DFT results

According to DFT (r2SCAN), CdGa2SnN4 in I-42m has a magnetic moment of 0.00 μB/atom.